Simulation summary

formula & symmetry & case & method & result \\
\hline
monoclinic Pd3AuTe8 & C2/m, monoclinic & - & r2SCAN+rVV10 & field gradient Vzz (Au) 8.91 ×10²¹ V/m²; field gradient's asymmetry (Au) 0.54; quadrupole coupling size (Au) 118 MHz; highest NQR line (Au) 61.7 MHz \\
tetragonal LaYCo4P4 & P4/mmm, tetragonal & - & r2SCAN + spin-orbit coupling & magnetic anisotropy constant -0.13 MJ/m³; magnetic anisotropy energy -0.029 meV per magnetic atom \\
TlAgHgBr4 & P21/m & - & r2SCAN+rVV10 & field gradient Vzz (Hg) 32.9 ×10²¹ V/m²; field gradient's asymmetry (Hg) 0.75 \\
trigonal Ni2Ir & P-3m1, trigonal & - & DFT (r2SCAN) & quadrupole coupling size (Ir) 154 MHz; highest NQR line (Ir) 76.9 MHz \\
P3221 SiO2(10-10) on C2/c Nb2O5(100) & - & - & r2SCAN+rVV10 & work of separation 2.51 J/m² \\
trigonal Hf2(CN2)N2 & P-3m1, trigonal & interstitial copper atom, in the growth regime where the defect forms most readily & r2SCAN with HSE06 band edges & formation energy with Fermi level at valence band top (charge +3) 0.96 eV; formation energy with Fermi level at valence band top (charge +2) 1.17 eV; formation energy with Fermi level at valence band top (charge +1) 1.01 eV \\
orthorhombic ScVO2Br2 & Pmm2, orthorhombic & - & r2SCAN + spin-orbit coupling & magnetic anisotropy constant 0.055 MJ/m³; magnetic anisotropy energy 0.039 meV per magnetic atom \\
film of tetragonal BaO2 (001) on cubic ZnGa2O4 (100) & - & - & r2SCAN+rVV10 & interface dipole -0.89 eV \\